DFT results

formula, space group, system, theory, result
wurtzite AlN, -, -, PBE, lowest zone-center optical phonon frequency (negative if imaginary) 237.2 1/cm
NbWAl, P-6m2, -, PBEsol, lowest zone-center optical phonon frequency (negative if imaginary) -218.5 1/cm
hexagonal TiCu, #187, biaxially strained by -0.8% in the (0001) plane, PBEsol, lowest zone-center optical phonon frequency (negative if imaginary) 121.3 1/cm
L12 TiCo3, Pm-3m, -, PET-OMat-S (machine-learned potential), lowest zone-center optical phonon frequency (negative if imaginary) 190.6 1/cm
orthorhombic MgCd₂Te₃, #36, -, PBEsol, lowest zone-center optical phonon frequency (negative if imaginary) 25.92 1/cm
trigonal TlAlPAs, #156, -, PET-OMat-S (machine-learned potential), lowest zone-center optical phonon frequency (negative if imaginary) 53.79 1/cm
tetragonal Ba₂SnNbO₆, #123, -, PBE, lowest zone-center optical phonon frequency (negative if imaginary) -118.3 1/cm
monoclinic ordered In₀.₅Al₁.₅O₃, #8, -, SevenNet-0 (machine-learned potential), lowest zone-center optical phonon frequency (negative if imaginary) 116.0 1/cm
hexagonal LaGa₂, #191, -, PBEsol, lowest zone-center optical phonon frequency (negative if imaginary) 49.82 1/cm
trigonal Cs₄Au₆S₅, #157, uniaxially strained by +1.5% along [0001], PBEsol, lowest zone-center optical phonon frequency (negative if imaginary) 20.66 1/cm; ⟨ε_∞⟩ 4.575; mean long-wavelength refractive index 2.139; extraordinary minus ordinary refractive index -0.283
rhombohedral SnCdSeTe, #160, -, PET-OMAD-S (machine-learned potential), lowest zone-center optical phonon frequency (negative if imaginary) 63.46 1/cm
cubic Ag₂AuBi, #216, -, PBE, lowest zone-center optical phonon frequency (negative if imaginary) 37.33 1/cm